Calculated properties

1. NH2/NH-terminated amorphous Si3N4 (4.3 NH2/nm², 4.3 NH/nm²), reaction N-H* + AlEt3 → N-AlEt2* + C2H6 (AlEt3 = triethylaluminium), 1.16 nm² supercell, gas pressure 10 Pa: transition-state theory on rev-vdW-DF2//r2SCAN+rVV10 (remark: this method missed its lab check on sticking probabilities; its edge-sharing tetrahedra may be unusually reactive; one patch of a glass that a learned potential made; the slab has a lower form) Arrhenius activation energy of the reaction from the adsorbed state (250 °C) 0.85 eV, log10 of the rate constant of the reaction from the adsorbed state in s⁻¹ (250 °C) 4.1, log10 of the reverse rate constant in s⁻¹ (250 °C) 1.8, log10 of the reaction probability per collision (250 °C) -0.9
2. clean (0001) surface of ruthenium, reaction Hf(NEtMe)4 → C12H31HfN4* + H* (by C-H scission; Hf(NEtMe)4 = tetrakis(ethylmethylamido)hafnium) at a full inhibitor layer of pyridine (bound by pyridine → pyridine*; 2.5 per nm²), less one molecule per cell,, 1.57 nm² supercell, gas pressure 10 Pa: transition-state theory on optB88-vdW//r2SCAN+rVV10 (remark: not checked against measurements; with estimated vibrations) Arrhenius activation energy of the reaction from the adsorbed state (250 °C) 0.72 eV, log10 of the rate constant of the reaction from the adsorbed state in s⁻¹ (250 °C) 2.8, log10 of the reverse rate constant in s⁻¹ (250 °C) 8.6, log10 of the reaction probability per collision (250 °C) -5.0
3. bare Mo(110), reaction MoCl5 → MoCl4* + Cl* at a full inhibitor layer of 1-hexyne (bound by BuCCH → C6H9* + ½ H2; 5.9 per nm²), less one molecule per cell,, 1.54 nm² cell, gas at 10 Pa: transition-state theory on r2SCAN+rVV10 (remark: not checked against measurements; from a constrained structure, not a true saddle; the adsorbed precursor is ionized, so this holds only at about one per cell; the inhibitors move aside, over an unknown barrier; the rate leaves out the wait in a deeper state, so may be far too fast; the top may be a constrained point on the way into the layer; with estimated vibrations) Arrhenius activation energy of the reaction from the adsorbed state (400 °C) 0.64 eV, log10 of the prefactor of the reaction from the adsorbed state in s⁻¹ (400 °C) 12.2, log10 of the rate constant of the reaction from the adsorbed state in s⁻¹ (400 °C) 7.4, log10 of the forward rate per site in s⁻¹, ignoring the reverse reaction (400 °C) 3.8
4. clean (111) surface of copper, reaction HfCp(NMe2)3 → C11H22HfN3* + H* (by C-H scission; HfCp(NMe2)3 = (cyclopentadienyl)tris(dimethylamido)hafnium) at a full inhibitor layer of hexafluoroacetylacetone (enol) (bound by Hhfac → C5HO2F6* + ½ H2; 2.7 per nm²), 1.48 nm² supercell, gas pressure 10 Pa: transition-state theory on optB88-vdW//r2SCAN+rVV10 (remark: not checked against measurements; an unconfirmed saddle; the inhibitors move aside, over an unknown barrier; with estimated vibrations) Arrhenius activation energy of the reaction from the adsorbed state (250 °C) 1.19 eV, log10 of the rate constant of the reaction from the adsorbed state in s⁻¹ (250 °C) 1.2, log10 of the reaction probability per collision (250 °C) -10.8
5. hydroxylated monoclinic ZrO2 (-111) surface with a bridging OH density of 4.5 nm⁻², reaction Zr(NMe2)4 → Zr(NMe2)3* + NMe2* (Zr(NMe2)4 = tetrakis(dimethylamido)zirconium) at a full inhibitor layer of (dimethylamino)trimethylsilane (bound by SiMe3(NMe2) + H* → SiC3H9* + C2H7N; 3.0 per nm²), 1.33 nm² supercell, gas pressure 10 Pa: transition-state theory on optB88-vdW//r2SCAN+rVV10 (remark: not checked against measurements; a higher saddle may lie on the way; from a constrained structure, not a true saddle; with estimated vibrations) Arrhenius activation energy of the reaction from the adsorbed state (250 °C) 3.67 eV, log10 of the rate constant of the reaction from the adsorbed state in s⁻¹ (250 °C) -28.5, log10 of the reaction probability per collision (250 °C) -39.6
6. a-Ta2O5 (4.7 OH/nm²), reaction O-H* + HfCl4 → O-HfCl3* + HCl at a full inhibitor layer of acetylacetone (enol) (bound by Hacac + OH* → C5H7O2* + H2O; 3.1 per nm²), less one molecule per cell,, 1.27 nm² supercell, gas pressure 10 Pa: transition-state theory on ωB97M-V//r2SCAN+rVV10 (remark: not checked against measurements; from a constrained structure, not a true saddle; one patch of a glass that a learned potential made; the slab has a lower form; with estimated vibrations) Arrhenius activation energy of the reaction from the adsorbed state (250 °C) 0.95 eV, log10 of the rate constant of the reaction from the adsorbed state in s⁻¹ (250 °C) 3.9, log10 of the reverse rate constant in s⁻¹ (250 °C) 11.5, log10 of the reaction probability per collision (250 °C) 0.0
7. amorphous SiO2 with 4.1 OH per nm², carrying the product of O-H* + Ru(dmpd)2 → O-Ru(dmpd)* + Hdmpd, reaction Ru(dmpd)* + H2 → RuH* + Hdmpd, 1.45 nm² cell, gas at 10 Pa: transition-state theory on rev-vdW-DF2//r2SCAN+rVV10 (remark: not checked against measurements; a spin crossing wasn't calculated; one patch of a glass that a learned potential made; the precursor's own reaction is doubtful; the slab has a lower form) Arrhenius activation energy of the reaction from the adsorbed state (250 °C) 0.37 eV, log10 of the rate constant of the reaction from the adsorbed state in s⁻¹ (250 °C) 9.6, log10 of the reverse rate constant in s⁻¹ (250 °C) 12.7, log10 of the forward rate per site in s⁻¹, ignoring the reverse reaction (250 °C) 3.3
8. a-Al2O3 (7.2 OH/nm²), reaction O-H* + BuCHCH2 → O-(BuCHCH2·H)* (BuCHCH2 = 1-hexene), 1.11 nm² supercell, gas pressure 10 Pa: transition-state theory on HSE06-D3(BJ)//r2SCAN+rVV10 (remark: r2SCAN+rVV10 missed its lab check on sticking probabilities; one patch of a glass that a learned potential made; the slab has a lower form) Arrhenius activation energy of the reaction from the adsorbed state (250 °C) 1.59 eV, log10 of the rate constant of the reaction from the adsorbed state in s⁻¹ (250 °C) -4.8, log10 of the reverse rate constant in s⁻¹ (250 °C) -3.6, log10 of the forward rate per site in s⁻¹, ignoring the reverse reaction (250 °C) -10.1